Lu-substituted wurtzite AlN (4.17% cation-site substitution), fully relaxed, single Al46Lu2N48 SQS | r2SCAN+rVV10 | ε⊥(0) relative to c at fixed strain 7.97 | static dielectric tensor component ε33 at fixed strain 9.47
wurtzite AlN with Mg on 16.7% of the cation sites and Sn on 16.7% of the cation sites, stress-free, one quasi-random Al32Mg8Sn8N48 cell | DFT-PBEsol | ε⊥(0) relative to c at fixed strain 9.35 | static dielectric tensor component ε33 at fixed strain 11.04
Ca-substituted wurtzite ZnO (8.33% cation-site substitution), (0001) film, biaxial strain ε = +1%, one quasi-random cation arrangement in a Zn44Ca4O48 cell | r2SCAN+rVV10 (remark: not checked against measurements) | ε⊥(0) relative to c at fixed strain 8.71 | static dielectric tensor component ε33 at fixed strain 10.04
Mg-substituted wurtzite Al0.75Sc0.25N, 12.5% on cation sites, with 4.17% of N sites vacant to compensate, fully relaxed, single Al30Sc12Mg6N46 SQS | r2SCAN+rVV10 | ε⊥(0) relative to c at fixed strain 9.37 | static dielectric tensor component ε33 at fixed strain 13.45
Ca-substituted wurtzite ZnO (4.17% cation-site substitution), fully relaxed, single Zn46Ca2O48 SQS | DFT-PBEsol (remark: not checked against measurements) | ε⊥(0) relative to c at fixed strain 9.76 | static dielectric tensor component ε33 at fixed strain 10.70
Ga-substituted wurtzite AlN (83.3% cation-site substitution), fully relaxed, single Ga40Al8N48 SQS | hybrid DFT (HSE06) | ε⊥(0) relative to c at fixed strain 8.99 | static dielectric tensor component ε33 at fixed strain 10.04
In-substituted wurtzite Al0.75Sc0.25N (16.7% cation-site substitution), fully relaxed, single Al28Sc12In8N48 SQS | r2SCAN+rVV10 | ε⊥(0) relative to c at fixed strain 9.59 | static dielectric tensor component ε33 at fixed strain 12.15
wurtzite Al0.67Sc0.33N with Zn on 18.8% of the cation sites and compensating vacancies on 6.25% of the N sites, stress-free, one quasi-random Al23Sc16Zn9N45 cell | hybrid DFT (HSE06) | ε⊥(0) relative to c at fixed strain 9.32 | static dielectric tensor component ε33 at fixed strain 14.08
wurtzite AlN with Ca on 4.17% of the cation sites and Zr on 4.17% of the cation sites, stress-free, one quasi-random Al44Ca2Zr2N48 cell | hybrid DFT (HSE06) | ε⊥(0) relative to c at fixed strain 8.25 | static dielectric tensor component ε33 at fixed strain 10.28
wurtzite Al0.67Sc0.33N alloyed with Hf at 2.08% of the metal sites and C at 2.08% of the non-metal sites, fully relaxed, single Al31Sc16HfCN47 SQS | DFT-PBEsol | ε⊥(0) relative to c at fixed strain 10.22 | static dielectric tensor component ε33 at fixed strain 15.02
La-substituted wurtzite GaN (8.33% cation-site substitution), fully relaxed, single Ga44La4N48 SQS | DFT-PBEsol (remark: not checked against measurements) | ε⊥(0) relative to c at fixed strain 11.77 | static dielectric tensor component ε33 at fixed strain 13.23
wurtzite-structure Al0.75Sc0.25N with 6.25% cation-site occupancy by silicon and 2.08% charge-compensating metal-site vacancies, fully relaxed, single Al32Sc12Si3N48 SQS | hybrid DFT (HSE06) | ε⊥(0) relative to c at fixed strain 9.10 | static dielectric tensor component ε33 at fixed strain 12.07
wurtzite ZnO with Mg on 66.7% of the cation sites, stress-free, one quasi-random Mg32Zn16O48 cell | r2SCAN+rVV10 (remark: not checked against measurements) | ε⊥(0) relative to c at fixed strain 6.17 | static dielectric tensor component ε33 at fixed strain 7.36
wurtzite-structure AlN containing 16.7 at.% zinc and 16.7 at.% hafnium relative to total cations, (0001) film, biaxial strain ε = -3%, one quasi-random cation arrangement in an Al32Zn8Hf8N48 cell | r2SCAN+rVV10 (remark: not checked against measurements) | ε⊥(0) relative to c at fixed strain 9.27 | static dielectric tensor component ε33 at fixed strain 11.52
wurtzite AlN with Mg on 16.7% of the cation sites and Zr on 16.7% of the cation sites, (0001) film at 0% biaxial strain, one quasi-random Al32Mg8Zr8N48 cell | DFT-PBEsol (remark: not checked against measurements) | ε⊥(0) relative to c at fixed strain 10.05 | static dielectric tensor component ε33 at fixed strain 13.75
wurtzite GaN with Be on 12.5% of the cation sites and Sn on 12.5% of the cation sites, stress-free, one quasi-random Ga36Be6Sn6N48 cell | DFT (LDA) (remark: not checked against measurements) | ε⊥(0) relative to c at fixed strain 10.72 | static dielectric tensor component ε33 at fixed strain 12.00
wurtzite Al0.67Sc0.33N with Hf on 4.17% of the cation sites and C on 4.17% of the anion sites, stress-free, one quasi-random Al30Sc16Hf2C2N46 cell | hybrid DFT (HSE06) | ε⊥(0) relative to c at fixed strain 9.64 | static dielectric tensor component ε33 at fixed strain 14.78
wurtzite-structure AlN containing 16.7 at.% magnesium and 16.7 at.% zirconium relative to total cations, fully relaxed, single Al32Mg8Zr8N48 SQS | DFT (r2SCAN) | ε⊥(0) relative to c at fixed strain 9.47 | static dielectric tensor component ε33 at fixed strain 12.78
wurtzite-structure GaN containing 12.5 at.% magnesium and 12.5 at.% zirconium relative to total cations, fully relaxed, single Ga36Mg6Zr6N48 SQS | hybrid DFT (HSE06) (remark: not checked against measurements) | ε⊥(0) relative to c at fixed strain 10.11 | static dielectric tensor component ε33 at fixed strain 12.92
Sc-substituted wurtzite AlN (12.5% cation-site substitution), fully relaxed, single Al42Sc6N48 SQS | hybrid DFT (HSE06) | ε⊥(0) relative to c at fixed strain 8.31 | static dielectric tensor component ε33 at fixed strain 10.34
wurtzite Zn0.67Mg0.33O with Al on 4.17% of the cation sites and compensating vacancies on 2.08% of the cation sites, stress-free, one quasi-random Zn29Mg16Al2O48 cell | hybrid DFT (HSE06) (remark: not checked against measurements) | ε⊥(0) relative to c at fixed strain 7.04 | static dielectric tensor component ε33 at fixed strain 8.28
wurtzite Al0.67Sc0.33N with Y on 16.7% of the cation sites, (0001) film at +1% biaxial strain, one quasi-random Al24Sc16Y8N48 cell | DFT-PBEsol (remark: not checked against measurements) | ε⊥(0) relative to c at fixed strain 11.39 | static dielectric tensor component ε33 at fixed strain 18.89
wurtzite AlN alloyed with Si at 4.17% of the metal sites and C at 4.17% of the non-metal sites, fully relaxed, single Al46Si2C2N46 SQS | DFT (LDA) | ε⊥(0) relative to c at fixed strain 8.24 | static dielectric tensor component ε33 at fixed strain 9.79
wurtzite-structure AlN containing 8.33 at.% calcium and 8.33 at.% zirconium relative to total cations, (0001) film, biaxial strain ε = -3%, one quasi-random cation arrangement in an Al40Ca4Zr4N48 cell | DFT-PBEsol (remark: not checked against measurements) | ε⊥(0) relative to c at fixed strain 9.35 | static dielectric tensor component ε33 at fixed strain 11.32